Simulation summary

Q: What does hybrid DFT (HSE06) give for a Fe substitutional (FeSi) in diamond cubic silicon (Fd$\bar{3}$m) (charge -1, spin 5/2, about Td symmetry, nucleus: Fe with 4 Si at 2.39 Å, part of the defect and with the most spin) (remark: transition-metal guests' couplings missed their lab check; the orbital term is left out, and may be large)?
A: The A$_{iso}$(⁵⁷Fe) is -6.34 MHz and the ⁵⁷Fe dipolar hyperfine parameter A$_{dip}$ (A∥ = A$_{iso}$ + 2A_dip) is 0.00 MHz.